Simulation summary

compound  case  functional  remark  C_Q(⁷¹Ga) [MHz]
amorphous InGaZnO4 of low density (5.24 g/cm³)  Ga atom (bonded to 5 O at 1.88 to 2.09 Å), defect-free, quenched sample 1  r²SCAN with semicore states  such values missed their lab check; a learned potential made the glass; the sign means little, as η is near 1  28.5